| formula | symmetry | system | method | result |
|---|---|---|---|---|
| Sr2AgCuBi2 | Amm2, No. 38 | - | r²SCAN | D(E) averaged from about 0.4 eV below to about 0.4 eV above EF 0.078 states/eV per atom |
| HfAu5 | Cmmm, No. 65 | (010) surface plane, d_slab = 12.0 Å | HISS | D(E) averaged from about 0.2 eV below to about 0.2 eV above EF 0.386 states/eV per atom |